Simulation summary

Crystal	Symmetry	Case	Method	Calculated band-gap energy [eV]
SnZrPb₂O₇	C2, No. 5	-	DFT (LDA)	0.23
HgZn₂SeTe₂	Imm2, No. 44	-	DD-RSH-CAM	1.49
Y₂PbSnO₆	R3̄, No. 148	-	evGW@r²SCAN	4.79
BaSrSe₂O₆	R3̄, No. 148	+1% [11̄00] uniaxial strain	DFT (LDA)	4.13
Sr₂Al₂O₅	C2/m, No. 12	-	AM05	4.02
ScIr₂Ga	Fm3̄m, No. 225	-2% biaxial strain parallel to (110)	DFT-PBEsol	0.00
Ag₄Cu	Fmmm, No. 69	-	DFT-HSE06	0.00
GeSiO₄	Cmmm, No. 65	-1% biaxial strain parallel to (001)	HSEsol	5.34
Zr3Ti5N4	Imm2	-	DFT-HSE06	0.00
PbZrO₃	P2₁/m, No. 11	under an applied pressure of 16 GPa	TASK	3.80
Hf₂ZrGeO₈	I4̄2m, No. 121	-	HISS	6.97
Cs₂KAlCl₆	Fm3̄m, No. 225	-	DFT-HSE06	6.09